r2SCAN run on scheelite WSrO4 (I41/a, tetragonal), (101) surface finished: surface energy = 0.66 J/m2
r2SCAN run on quaternary Heusler AlCoFeV finished: theoretical band gap = 0.00 eV